DFT results

According to r2SCAN, trigonal Ga2AlAsSb2 (P3m1) has a C13 of 27.83 GPa, a C33 of 123.9 GPa and a C44 of 33.04 GPa.